Computed values

When the Mo(110) surface carrying 4.8 adsorbed hydrogen atoms per nm², with no termination before adsorption (0.84 nm² cell) is calculated with rev-vdW-DF2//r²SCAN+rVV10 (remark: r2SCAN+rVV10 missed its lab check on level shifts), the E$_{vac}$ − E$_F$ is 4.80 eV and the work function change relative to the unmodified surface is 0.02 eV.

We ran r²SCAN+rVV10 on a pseudomorphic V film on Cu(100) (1 monolayer) and found that its work function, φ is 4.91 eV, its closest film–substrate contact to Cu, first film layer is 2.62 Å, its q$_{Bader}$ per atom (first layer) is 0.32 e, its top-layer spin magnetic moment per atom (Hirshfeld, absolute value) is 0.79 μB and its d-band centre of the outermost atomic layer, referenced to the Fermi energy is 0.52 eV.

When OH* on Si-terminated tetragonal WSi$_2$(112) (1.24 nm² cell) is calculated with rev-vdW-DF2 (remark: the surface itself rearranges), the work function for an areal density of 7.2 adsorbates per nm² is 3.96 eV, the mean Bader charge per adsorbate at 7.2 per nm² is -0.82 e, the work function for an areal density of 9.6 adsorbates per nm² is 4.09 eV, the mean Bader charge per adsorbate at 9.6 per nm² is -0.83 e, the work function for an areal density of 12.1 adsorbates per nm² is 4.20 eV and the mean Bader charge per adsorbate at 12.1 per nm² is -0.82 e.

We ran rev-vdW-DF2 on an adlayer of TaCp on Si-terminated TaSi2(10-12) (2.04 nm² cell) (remark: a forced packing, past saturation) and found that its work function for an areal density of 3.9 adsorbates per nm² is 3.58 eV and its mean Bader charge per adsorbate at 3.9 per nm² is 0.44 e.